A neutral Ga antisite on the Ru site (Ga(Ru)) in Ga3PtRu2 (P4/mmm, tetragonal) (pure-element reservoirs, 24-atom supercell) was studied in DFT-PBEsol, where its ΔEf equals 1.12 eV. Within DFT-r2SCAN, the (110) surface of monoclinic zinc molybdate (7.2 Å slab) is found to have a conduction band minimum below the vacuum level of 5.44 eV. Sn-site Pb (Pb(Sn)) in Sn4Ir4In2Ba (I-42m, tetragonal) (1 of 12 replaced) was studied in DFT (LDA) (remark: doubtful: it includes the strain energy of another functional's geometry), where its ΔE_sub equals 0.80 eV. Within DFT-PBEsol, the (100) surface of Co2Ge3O8 (C2/m, monoclinic) (4.8 Å slab) is found to have a workfunction of 5.27 eV. Rh-site Fe (Fe(Rh)) (next to 6 Rh and 6 Ru) in NiRh3Ru4 (P-6m2, hexagonal) (16.7% Fe doping) was studied in LDA (VWN), where its electronic DOS in a window of about ±0.4 eV centered on the Fermi energy equals 1.201 states/eV per atom. The (010) surface of Au2RbPSe4 (I222, orthorhombic) (4.0 Å slab) was studied in DFT-PBEsol, where its conduction band minimum below the vacuum level equals 3.32 eV. Sr-site vanadium in tetragonal strontium molybdate (1 of 8 replaced) was studied in DFT-r2SCAN (remark: doubtful: two programs disagree under PBEsol), where its maximum site-projected spin moment equals 2.310 μB. Ga4Zn2Ag5 (C2/m, monoclinic) was studied in SevenNet-l3i5 (machine-learned potential), where its E_f equals -0.02 eV atom⁻¹. Al-site Rh (Rh(Al)) in trititanium aluminide (P6_3/mmc, hexagonal) (1 of 6 replaced) was studied in TM, where its ΔE_sub equals 0.56 eV. The (100) surface of ZrNiCuSi2 (I-4m2) (7.4 Å film) was studied in DFT (LDA), where its workfunction equals 4.66 eV. Within DFT-r2SCAN, Se substituting for P (site 4 of 5) in Nb8AsP7 (Amm2) (1 in 14) is found to have an a-axis length of 3.357 angstrom, a unit cell dimension b of 6.735 angstrom, a unit-cell edge length c of 23.02 angstrom, a mean distance between the dopant and its 6 nearest neighbours of 2.597 angstrom and a relative change in volume per atom of 0.613 %. The (110) surface of GaMnMg2N4 (Pmn2_1, orthorhombic) (8.5 Å slab) was studied in DFT-r2SCAN, where its conduction band minimum below the vacuum level equals 3.11 eV. Al2Au8Mg (P-1, triclinic) was studied in DFT-r2SCAN, where its a-axis length equals 4.861 angstrom, its unit cell dimension b equals 6.026 angstrom and its unit-cell edge length c equals 7.444 angstrom. Within r2SCAN50, a neutral Ba vacancy (V(Ba)) (next to 1 Ge and 3 Si) in Ba4SiGe (R-3m, rhombohedral) (24-atom simulation cell) (remark: doubtful: the run may have ended in a false, metastable or unconverged electronic or spin state) is found to have a calculated widest DOS gap near the Fermi level EF of 0.684 eV and a calculated E_LUMO − E_HOMO of 0.000 eV. The (110) surface of MoPd2 (Cmcm) (8.3 Å film) was studied in r2SCAN+rVV10, where its electronic DOS in a window of about ±0.2 eV centered on the Fermi energy equals 0.958 states/eV per atom. A neutral Se vacancy (site 5 of 5) in Hf2Zr2Se5Te3 (P3m1) (36-atom cell, from the pure elements) was studied in HSE06+D3(BJ) (remark: doubtful: it includes the strain energy of another functional's geometry), where its ΔEf equals 4.57 eV. The (010) surface of Ga2Ca3Ge4 (C2/m, monoclinic) (8.2 Å slab) was studied in DFT (LDA), where its calculated Eg equals 0.00 eV. Within PBEsol+DMFT, the (110) surface of Ni3Sc2Y (P4/mmm, tetragonal) (4.5 Å slab) is found to have a largest lasting magnetic moment of any d shell in the paramagnetic regime of 0.027 μB, a largest instantaneous d-shell magnetic moment of 1.005 μB and a quasiparticle mass enhancement of 1.071. Within DFT-PBEsol, the (100) surface of α-sodium monouranate (5.7 Å slab) is found to have a conduction band minimum below the vacuum level of 3.34 eV. FeMnSr2O6 (P4/mmm, tetragonal) was studied in DFT-HSE06, where its electronic DOS in a window of about ±0.4 eV centered on the Fermi energy equals 0.061 states/eV per atom, its spin polarisation of the electronic states near the Fermi level equals 87.95 % and its maximum site-projected spin moment equals 3.585 μB. Within SevenNet-l3i5 (machine-learned potential), Sr-site La (La(Sr)) in SrCsCO3F (Amm2, orthorhombic) (1 of 4 replaced) is found to have a ΔE_sub of -0.10 eV. HgCu2GeS2Te2 (Fmm2, orthorhombic) was studied in DFT-r2SCAN, where its E_f equals -0.22 eV atom⁻¹. Within DFT-r2SCAN, a neutral Ni antisite on the Zr site (Ni(Zr)) in NiZr2AsP (P6_3/mmc, hexagonal) (pure-element reservoirs, 30-atom supercell) is found to have a ΔEf of 3.17 eV. S substituting for O (2-fold site) in NaCdVO4 (Cmcm) (1 in 16) was studied in DFT-HSE06, where its a-axis length equals 6.014 angstrom, its unit cell dimension b equals 9.258 angstrom, its unit-cell edge length c equals 7.072 angstrom, its mean separation between the doped site and its nearest neighbour (NN) equals 2.193 angstrom and its relative change in volume per atom equals 4.529 %.